DFT results

Formula	Space group	System	Theory	Remark	Result
hexagonal La2O3	P-3m1	F on O's site, on the O site with 6 La neighbours at a mean 2.73 Å, net spin 0 μB at charge +1 and 1 μB at charge 0	HSE	-	ΔQ in the one-dimensional configuration coordinate diagram (+1/0) 2.66 amu^½ Å; largest atomic displacement between the +1 and 0 charge states 0.09 Å
GaAs	-	point defect Ta<sub>Ga</sub>, overall spin moment 0 μB when the defect charge is +2, 1 μB when it is +1	DD-r²SCAN	-	ΔQ in the one-dimensional configuration coordinate diagram (+2/+1) 1.34 amu^½ Å; largest atomic displacement between the +2 and +1 charge states 0.04 Å
α-Al2O3	R-3c	interstitial Pt, net spin 0 μB at charge +2 and 1 μB at charge +1	HSE	-	ΔQ in the one-dimensional configuration coordinate diagram (+2/+1) 6.32 amu^½ Å; largest atomic displacement between the +2 and +1 charge states 0.39 Å
cubic boron nitride	-	copper incorporated on the boron sublattice, net spin 3 μB at charge +1 and 2 μB at charge 0	DD-r²SCAN	-	ΔQ in the one-dimensional configuration coordinate diagram (+1/0) 0.68 amu^½ Å; largest atomic displacement between the +1 and 0 charge states 0.06 Å
zinc-blende InP	F-43m	interstitial P, net spin 1 μB at charge 0 and 0 μB at charge -1	HISS	-	ΔQ in the one-dimensional configuration coordinate diagram (0/-1) 8.17 amu^½ Å; largest atomic displacement between the 0 and -1 charge states 0.44 Å
4H-SiC	-	complex of a vanadium-on-Si substitution and a Si-site vacancy, Si(h) and Si(k) sites, total magnetization 2 μ_B (q = -1) and 1 μ_B (q = -2)	DD-r²SCAN	the spin is unsure	ΔQ in the one-dimensional configuration coordinate diagram (-1/-2) 1.21 amu^½ Å; largest atomic displacement between the -1 and -2 charge states 0.10 Å
ZnTe	-	point defect Sc<sub>Zn</sub>, overall spin moment 0 μB when the defect charge is +1, 1 μB when it is 0	HSE	-	ΔQ in the one-dimensional configuration coordinate diagram (+1/0) 2.14 amu^½ Å; largest atomic displacement between the +1 and 0 charge states 0.06 Å
tetragonal SrTiO3	I4/mcm	vanadium (V, which isn't a vacancy) on Ti's site, net spin 1 μB at charge 0 and 2 μB at charge -1	HSE	depends on the cell's size; may include a distortion of the host itself	ΔQ in the one-dimensional configuration coordinate diagram (0/-1) 2.14 amu^½ Å; largest atomic displacement between the 0 and -1 charge states 0.19 Å
rutile GeO2	P42/mnm	Ru on Ge's site, net spin 2 μB at charge 0 and 1 μB at charge -1	HSE	-	ΔQ in the one-dimensional configuration coordinate diagram (0/-1) 0.80 amu^½ Å; largest atomic displacement between the 0 and -1 charge states 0.05 Å
GaN	-	Ge<sub>Ga</sub>–V<sub>Ga</sub> pair, overall spin moment 3 μB when the defect charge is +1, 2 μB when it is 0	HSE	the spin is unsure	ΔQ in the one-dimensional configuration coordinate diagram (+1/0) 1.80 amu^½ Å; largest atomic displacement between the +1 and 0 charge states 0.16 Å
V_O near the interface of amorphous SiO<sub>2</sub> deposited on monolayer MoS<sub>2</sub>	-	site in the amorphous SiO<sub>2</sub> film, 1.8 Å off interface 1, CN = 2 (Si)	HSE06+D3(BJ)	one site in one model; a metastable level; includes a wider rearrangement of the stack; not converged with the cell's size; this method missed its lab check; includes rebonding	ΔQ = (Σ m<sub>i</sub> ΔR_i²)^½ between charge states +2 and +1 7.8 amu^½ Å
AlN	-	C<sub>N</sub>–V<sub>Al</sub> pair, N↑ − N↓ equivalent to 0 μB at q = 0 and 1 μB at q = -1, higher-lying local minimum at q = -1	HISS	it has rearranged away from the named sites; one charge is never the lowest (negative U); the same atoms are lower as another defect	ΔQ in the one-dimensional configuration coordinate diagram (0/-1) 1.14 amu^½ Å; largest atomic displacement between the 0 and -1 charge states 0.12 Å
GaP	-	point defect Pt<sub>Ga</sub>, overall spin moment 1 μB when the defect charge is 0, 0 μB when it is -1	DD-r²SCAN	the spin is unsure	ΔQ in the one-dimensional configuration coordinate diagram (0/-1) 3.03 amu^½ Å; largest atomic displacement between the 0 and -1 charge states 0.15 Å
Ge	-	C<sub>Ge</sub>–C<sub>Ge</sub> pair, overall spin moment 0 μB when the defect charge is 0, 1 μB when it is -1	HISS	the pair isn't bound at some charges	ΔQ in the one-dimensional configuration coordinate diagram (0/-1) 9.50 amu^½ Å; largest atomic displacement between the 0 and -1 charge states 1.02 Å
wurtzite BeO	P63mc	F on O's site, net spin 1 μB at charge 0 and 0 μB at charge -1	HSE	one charge is never the lowest (negative U)	ΔQ in the one-dimensional configuration coordinate diagram (0/-1) 2.54 amu^½ Å; largest atomic displacement between the 0 and -1 charge states 0.50 Å
interstitial O atom in the vicinity of the a-SiO<sub>2</sub>/a-InGaZnO<sub>4</sub> interface	-	in the amorphous InGaZnO<sub>4</sub> layer, 5.7 Å away from interface 1, +2 state bound to 1 In + 1 O + 1 Zn, -2 state to 2 Ga + 1 In + 1 Zn	HSE	one site in one model; a metastable level; the glass itself may hold the carrier; the defect moves or rebonds away from this site; this method missed its lab check; includes rebonding	ΔQ = (Σ m<sub>i</sub> ΔR_i²)^½ between charge states 0 and -1 24.3 amu^½ Å
anatase TiO<sub>2</sub>	I4<sub>1</sub>/amd	point defect Cu<sub>Ti</sub>, overall spin moment 4 μB when the defect charge is +1, 3 μB when it is 0	DD-r²SCAN	the same atoms are lower as another defect	ΔQ in the one-dimensional configuration coordinate diagram (+1/0) 2.51 amu^½ Å; largest atomic displacement between the +1 and 0 charge states 0.20 Å
MgO	Fm-3m	Fe on Mg's site, net spin 4 μB at charge +2 and 5 μB at charge +1	HISS	-	ΔQ in the one-dimensional configuration coordinate diagram (+2/+1) 1.61 amu^½ Å; largest atomic displacement between the +2 and +1 charge states 0.16 Å
interstitial H near the interface of amorphous Al2O3 on amorphous SiO2	-	2.6 Å into the amorphous Al2O3 from interface 1, bonded to 1 O at charge +1, bonded to 2 Al at charge -1	HSE	one site in one model; its depth differs with its charge; this method missed its lab check; includes rebonding	ΔQ = (Σ m<sub>i</sub> ΔR_i²)^½ between charge states +1 and -1 13.2 amu^½ Å
Si	-	Ge<sub>Si</sub>–Se<sub>Si</sub> pair, overall spin moment 1 μB when the defect charge is +1, 0 μB when it is 0	r²SCAN	-	ΔQ in the one-dimensional configuration coordinate diagram (+1/0) 0.34 amu^½ Å; largest atomic displacement between the +1 and 0 charge states 0.02 Å
N replacing O near the interface of an amorphous HfO<sub>2</sub> layer on amorphous InGaZn<sub>4</sub>O<sub>7</sub>	-	mixed Ga/Zn coordination (1 Ga, 2 Zn), 4.0 Å inside a-InGaZn<sub>4</sub>O<sub>7</sub> from interface 2	HSE	one site in one model; the glass itself may hold the carrier; not converged with the cell's size; this method missed its lab check; includes rebonding	ΔQ = (Σ m<sub>i</sub> ΔR_i²)^½ between charge states +2 and 0 18.0 amu^½ Å
cubic Y<sub>2</sub>O<sub>3</sub>	-	point defect Fe<sub>Y</sub>, Y site with O coordination number 6 and average bond distance 2.28 Å, supercell moment 5 μB for charge 0, 4 μB for charge -1	r²SCAN	-	ΔQ in the one-dimensional configuration coordinate diagram (0/-1) 1.78 amu^½ Å; largest atomic displacement between the 0 and -1 charge states 0.18 Å
alpha-quartz SiO<sub>2</sub>	-	P<sub>Si</sub>–O<sub>i</sub> pair, N↑ − N↓ equivalent to 1 μB at q = 0 and 0 μB at q = -1, higher-lying local minimum at q = -1	HISS	-	ΔQ in the one-dimensional configuration coordinate diagram (0/-1) 2.76 amu^½ Å; largest atomic displacement between the 0 and -1 charge states 0.36 Å
β-Si3N4	P63/m	C on N's site next to interstitial H, on the N site with 3 Si neighbours at a mean 1.74 Å, net spin 1 μB at charge -1 and 0 μB at charge -2, in a metastable form at charge -2	r²SCAN	one charge is never the lowest (negative U); the pair isn't bound at some charges	ΔQ in the one-dimensional configuration coordinate diagram (-1/-2) 2.59 amu^½ Å; largest atomic displacement between the -1 and -2 charge states 0.28 Å